Computed values

ScGa2AlN4 (space group Cmmm), +1% biaxial strain in the (010) plane by LDA -> calculated band gap Eg 0.2 eV